## Nb2AsP (Imm2)
PET-MAD-S 1.6 (machine-learned potential) results
lowest zone-centre optic mode frequency (negative when imaginary): 158.1 cm⁻¹